According to LAK + Boltzmann transport with a constant mean free path, Ca₂MgPt₂ intermetallic (space group Immm, orthorhombic) (r2SCAN structure, axes a < b < c) (remark: the same calculation in r2SCAN missed its lab check; a component's sign depends on the scattering that is assumed) has an ordinary weak-field Hall coefficient at 295 K (negative if electron-like) (field along a) of -0.207 ×10⁻¹⁰ m³/C, an ordinary weak-field Hall coefficient at 295 K (negative if electron-like) (field along b) of -1.58 ×10⁻¹⁰ m³/C, an ordinary weak-field Hall coefficient at 295 K (negative if electron-like) (field along c) of -0.626 ×10⁻¹⁰ m³/C and an ordinary weak-field Hall coefficient at 295 K (negative if electron-like) (averaged over directions) of -0.806 ×10⁻¹⁰ m³/C.

According to r²SCAN + a Boltzmann size-effect model, the calcium silver germanide CaAg₂Ge₂ (space group I4/mmm, tetragonal) ((101) top surface, current in that plane and perpendicular to [010], single crystal with fully diffuse surfaces) (remark: not checked against measurements; its bulk resistivity comes from a calculation that missed its lab check) has a thin-film resistivity at 295 K (5 nm thick) of 20.2 μΩ cm, a thin-film resistivity at 295 K (10 nm thick) of 14.9 μΩ cm and a thin-film resistivity at 295 K (20 nm thick) of 12.0 μΩ cm.

At the detailed balance with unit sticking on RPBE//rev-vdW-DF2 level, NHNH(ads) on β-Mo₂N(001) (Mo/N-term.) (remark: the same calculation in rev-vdW-DF2 missed its lab check on binding energies) shows a log10 of the desorption rate constant in s⁻¹ (200 °C) of -8.7, a log10 of the desorption rate constant in s⁻¹ (300 °C) of -4.1 and a log10 of the desorption rate constant in s⁻¹ (400 °C) of -0.9.

At the DD-RSH-CAM level, a Tiᵢ center in rhombohedral AlF₃ (remark: a lower state may be missing; less sure for a partly filled d or f shell; a charge may not be stable; the host's gap may be too wide; this method missed its lab check) shows a transition level above valence band (-2/-3) of 15.38 eV and a transition level below conduction band (-2/-3) of 0.13 eV.

According to HSE06 (relaxed in HSE06), the N dopant at the O site of amorphous In-Zn-O with cation ratio In:Zn = 1:3 (at an O site originally bonded to Zn at 1.92 Å, Zn at 1.96 Å, Zn at 1.99 Å, Zn at 2.02 Å) (remark: a learned potential made the glass; not checked against measurements, and a related check on crystals missed; one site in one model) has a transition level below conduction band (+1/0) of 0.10 eV, a transition level below conduction band (0/-1) of 0.32 eV, a transition level above valence band (+1/-1) of 1.90 eV, a transition level above valence band (+1/0) of 2.01 eV and a transition level above valence band (0/-1) of 1.80 eV.

At the HSE06 level, the Vac_O–Hᵢ center in zircon-type ZrSiO₄ (in its lowest form at each charge) (remark: not checked against measurements) shows a relaxation volume (charge -2, Fermi level at the valence band top) of 3.0 Å³ and a relaxation volume (charge -2, Fermi level at the conduction band bottom) of -5.8 Å³.

According to r²SCAN on HSE06 geometries, a Wᵢ center in monoclinic HfO₂ (space group P2₁/c, monoclinic) (charge +1, spin 1/2, about C1 symmetry, nucleus: Hf with 7 O at 2.10 to 2.26 Å and 1 W at 2.84 Å, 2.84 Å from the atom with the most spin) (remark: hardly checked against measurements for such a metal; the isotropic part lacks core polarization) has an isotropic ¹⁷⁷Hf hyperfine coupling a of -6.23 MHz and an axial ¹⁷⁷Hf hyperfine coupling b (A∥ = a + 2b) of -0.37 MHz.

At the ωB97X-D3(BJ) level, gaseous TiCpCl3⁻ (doublet, anion of: trichloro(cyclopentadienyl)titanium) shows a largest Cl-Ti-Cp angle of 124 degrees.

At the B3LYP-D4/C-PCM level, the aqueous cleavage of the Si-Si bond of SiH(SiH3)F-SiH3 (a cluster model of silicon) by water (3 further explicit waters, in pure water, associative path) (remark: this method missed its lab check) shows a Gibbs energy rise at 25 °C (between the two points that set ωB97M-V's barrier) of 105.7 kJ/mol.

According to r²SCAN, a Zn atom (bonded to 4 O; 3.61 Å from the defect) at interstitial H (charge +1; as a hydroxyl; nearest metals Zn at 2.6 Å, Ga at 2.7 Å, Zn at 2.8 Å, Zn at 2.8 Å and In at 2.9 Å) in a-InGaZnO (In:Ga:Zn = 5:1:6) (remark: not checked against measurements; a learned potential made the glass; without the cell's charged background, about 0.2 eV higher per unit of positive charge; with the core hole its sign may differ) has an initial-state Zn 1s binding-energy shift (relative to its element's mean in the defect-free film) of 0.05 eV and an initial-state Zn 1s binding-energy shift (relative to the same atom without the defect) of 0.05 eV.

According to unimolecular rate theory on ωB97M-V//PBE0-D3(BJ), gaseous RhCl3 (10 Pa in 100 Pa of N2) (remark: this method missed its lab check on main-group rates; the vapour is mostly oligomers, which may decompose faster; faster routes may be missing; the fastest channel needs a change of spin, so may be far slower; unsure, as CCSD(T) disagrees; a ground state's spin is unsure) has a log10 of an upper bound on the total one-step unimolecular decomposition rate by way of monomers in s⁻¹ (100 °C) of -20.2, a log10 of an upper bound on the total one-step unimolecular decomposition rate by way of monomers in s⁻¹ (200 °C) of -12.1, a log10 of an upper bound on the total one-step unimolecular decomposition rate by way of monomers in s⁻¹ (300 °C) of -7.0, a log10 of an upper bound on the total one-step unimolecular decomposition rate by way of monomers in s⁻¹ (400 °C) of -3.5 and a temperature at which an upper bound on the total one-step unimolecular decomposition rate by way of monomers reaches 0.01 s⁻¹ of 460 °C.

According to r²SCAN, interstitial Au diffusion in molybdenum silicide MoSi₂ (space group I4/mmm, tetragonal) has a Bader charge of Au (in the lowest state) of -2.55 e, a magnetic moment of Au (in the lowest state) of 0.0 μB, a relaxation volume (in the lowest state) of 29.2 Å³, a shortest Au-Si distance (in the lowest state) of 2.23 Å and a shortest Au-Mo distance (in the lowest state) of 2.67 Å.

According to PW6B95-D3(BJ)//ωB97X-D3(BJ), the gas-phase oxidative-addition pathway from RhCl(PF₃) + N₂H₄ to Rh(NH₂)₂Cl(PF₃) (remark: the same calculation in ωB97M-V missed its lab check on transition metals' reaction enthalpies; the path may end in a higher isomer of the product) has a reaction enthalpy at 298 K of -177.3 kJ/mol.

At the r²SCAN level, Co replacing Cu at the (211) twin in θ CuAl₂ (substituting for Cu 0.7 Å from the boundary plane, one solute atom per 0.74 nm²) (remark: not checked against measurements) shows a segregation energy from a substitutional site in bulk CuAl2 (negative if bound) of 0.26 eV.

At the optB88-vdW//r²SCAN+rVV10 level, the reaction Hf(NMe2)4 → Hf(NMe2)3* + NMe2* (Hf(NMe2)4 = tetrakis(dimethylamido)hafnium) at a full inhibitor layer of benzotriazole (bound by benzotriazole → C6H4N3* + ½ H2; 4.7 per nm²), less one molecule per cell, on clean Cu(111) (1.48 nm² cell) (remark: not checked against measurements; from a constrained structure, not a true saddle; the inhibitors move aside, over an unknown barrier) shows a transition-state energy (relative to the separated reactants) of 2.02 eV and an activation barrier (from the adsorbed state) of 2.90 eV.

According to RPBE//r²SCAN+rVV10, the reaction Ge2H6(g) → GeH3* + GeH3* (dissociative adsorption) at the two atoms of one dimer (bare Si and bare Si) on H-passivated Si(001)-2×1, except at the reaction site, with a single subsurface Sb atom just below that site (2.36 nm² cell) (remark: not checked against measurements) has an adsorption energy before reaction (negative if bound) of 0.36 eV and a reaction energy (from the separated reactants to the product) of -0.98 eV.

According to PBEsol ΔSCF on r²SCAN+rVV10 geometries, an Al atom (bonded to 2 C, and to F of the surface) of intact adsorbed AlEt3 on amorphous Al₂O₃ with 7.2 F atoms/nm² (coverage 0.90 per nm²) (remark: its lab check passed, but had no case like this; one small patch, and a learned potential made the glass; the surface is metastable, as it has a lower form; partly dissociated, with a bond stretched by over 18%; its calibration, in a metal, may not carry over; a bond of the surface opens) has a core-level Al 2p3/2 binding energy (from the vacuum level of the adsorbate-free surface, calibrated to one measured line) of 80.21 eV.

At the r²SCAN + Boltzmann transport with a constant relaxation time level, CuAuSn intermetallic (space group I4/mmm, tetragonal) (r2SCAN structure) (remark: this method missed its lab check on Hall coefficients for a constant mean free path) shows an ordinary weak-field Hall coefficient at 295 K (negative if electron-like) (field along a) of -0.972 ×10⁻¹⁰ m³/C, an ordinary weak-field Hall coefficient at 295 K (negative if electron-like) (field along c) of -0.525 ×10⁻¹⁰ m³/C and an ordinary weak-field Hall coefficient at 295 K (negative if electron-like) (averaged over directions) of -0.823 ×10⁻¹⁰ m³/C.

According to a mean-field microkinetic model on r²SCAN+rVV10//rev-vdW-DF2 (worse than guessing on published processes), a thermal ALD recipe for PtSi (pulse order: Pt(PF₃)₄, SiH₂I₂) on PtSi(011) with Si surface termination (b < a < c cell) (doses: 10 Pa for 2 s then 100 Pa for 10 s, with 5 s purges) (remark: this model missed its lab check; growth from the precursor alone may be false; saturation is unsure, as dense layers rebuild the surface; unlimited, CVD-like growth from an endless supply of gas, off the film's composition, with solid Pt5P2 favoured) has a net Pt growth per cycle (400 °C) of 5.1 atoms/nm² and a net Si growth per cycle (400 °C) of 0.13 atoms/nm².

At the LAK + a wind-force scattering model level, a single Al self-diffusion hop by the vacancy mechanism in Ru₂Al₃ intermetallic (space group I4/mmm, tetragonal) (2.7 Å jump with fractional vector -0.5, -0.5, -0.11, from the 4e Al site to an equivalent one) (remark: the same calculation in r2SCAN missed its lab check; its sign is often wrong in transition metals) shows an electron-wind coefficient K, the wind's effective charge times the resistivity (negative if pushed along the electron flow) (current along the jump) of -143 μΩ cm.

According to DD-PBE0, V_O in amorphous In-Ga-Zn-O (In:Ga:Zn = 1:1:4 at. ratio) (156-atom sample no. 2, Fermi level at the conduction band minimum, against ½O2) (remark: a learned potential made the glass; not checked against measurements; corrected for the glass's own relaxation) has a lowest formation energy plus long-range migration barrier (charge +2) of 4.34 eV.

According to RPBE ΔSCF on r²SCAN+rVV10 geometries, a Cl atom (bonded to Al) of intact adsorbed AlCl3 on CoSi₂(111) (bare, Si-Co-Si termination) (coverage 0.91 per nm²) (remark: not checked against measurements) has a core-level Cl 2p3/2 binding-energy shift (relative to Cl bonded to Al in gaseous AlCl3, after adding the adsorbate-free surface's work function) of -2.70 eV.

At the rev-vdW-DF2 level, the surface dissociation step TiCl₄* + * → TiCl₃* + Cl* on N/Ti-terminated TiN(100) (remark: this method missed its lab check) shows an activation barrier from the adsorbed reactant of 1.23 eV and an energy of the transition state relative to the gas-phase reactant of -2.61 eV.

According to PBEsol ΔSCF on r²SCAN+rVV10 geometries, a C atom (in a molecule with no bond to the surface; bonded to 3 H and C; one of 3 alike) of intact adsorbed (3-aminopropyl)triethoxysilane on SiO₂(101) (α-cristobalite, single SiOH: 4.9 nm⁻²) (coverage 0.61 per nm²) (remark: its lab check passed, but had no case like this) has a core-level C 1s binding energy (from the vacuum level of the adsorbate-free surface, calibrated to one measured line) of 290.17 eV.